Calculated properties

According to r2SCAN, the P42/mnm phase of SnO$_2$ containing 1.1×10²¹ tantalum atoms per cm³ in place of 4.17% of its tin atoms (neutral dopants in a periodic supercell, undoped r2SCAN lattice parameters, without SOC) (remark: not checked against measurements) has a mean energy of the second-lowest Ta d level in the conduction band (above the valence band edge) of 4.49 eV, a bottom of the second-lowest Ta d level in the conduction band (above the valence band edge) of 4.03 eV, a top of the second-lowest Ta d level in the conduction band (above the valence band edge) of 4.77 eV, a filling of the second-lowest Ta d level in the conduction band of 0.0 % and a share on Ta of the second-lowest Ta d level in the conduction band of 61 %. At the TASK on r2SCAN geometries level, Ta-doped In$_2$O$_3$ (Ia-3, 9.5×10²⁰ cm⁻³, 3.12% of In sites substituted) (periodic neutral impurity centers of point group 2, first coordination shell of 6 O, pristine r2SCAN lattice vectors, non-SOC calculation) (remark: not checked against measurements; another form is close in energy, and other methods may prefer it) shows a mean energy of the second-lowest Ta d level in the conduction band (above the valence band edge) of 5.45 eV, a bottom of the second-lowest Ta d level in the conduction band (above the valence band edge) of 5.33 eV, a top of the second-lowest Ta d level in the conduction band (above the valence band edge) of 5.64 eV, a filling of the second-lowest Ta d level in the conduction band of 0.0 % and a share on Ta of the second-lowest Ta d level in the conduction band of 41 %. At the TASK on r2SCAN geometries level, Ta-substituted InGaZnO$_4$ (R3m, 11.1% of the In sublattice, 1.4×10²¹ cm⁻³) (ordered uncharged dopants in a crystal with separate gallium and zinc layers, r2SCAN-optimized lattice of the undoped material, spin-orbit effects ignored) (remark: not checked against measurements; its carriers are neither clearly free nor bound) shows a mean energy of the second-lowest Ta d level in the conduction band (above the valence band edge) of 4.50 eV, a bottom of the second-lowest Ta d level in the conduction band (above the valence band edge) of 4.29 eV, a top of the second-lowest Ta d level in the conduction band (above the valence band edge) of 5.02 eV, a filling of the second-lowest Ta d level in the conduction band of 0.0 % and a share on Ta of the second-lowest Ta d level in the conduction band of 62 %.